{"formula": "Mo(CH3NCH2)/Mo(110)", "xc": "rev-vdW-DF2", "shortest Mo_ads–Mo_surf distance [Å]": 2.36, "minimum adsorbate–surface C–Mo distance [Å]": 2.36, "minimum adsorbate–surface H–Mo distance [Å]": 2.13, "minimum adsorbate–surface N–Mo distance [Å]": 2.16, "longest C–H bond in the adsorbed species [Å]": 1.14, "r(Mo–N) within the adsorbate [Å]": 2.13}